crystal; symmetry; functional; computed band gap [eV]
Li5NiCo3Si3O12; No. 7; r²SCAN+U; 1.84
RhTi3V4S14; No. 1; HSE06; 0.78
NiSnF6; No. 148; HSE06; 5.36
Ca2OSe; No. 47; r²SCAN; 2.20